formula	symmetry	case	method	E_form [eV]
Fe2Al3Si3	P21/c	neutral Fe vacancy, site 4e at 0.17 0.12 0.23, Fe-rich	r2SCAN	2.04